First-principles data

compound; symmetry; case; theory; remark; density of states within about 0.2 eV of the Fermi level [states/eV per atom]
WGeSi; Cmcm; (001) surface plane, 7.0 Å slab; PBE; -; 0.615
alpha-bismuth; -; -; LDA; doubtful; 0.077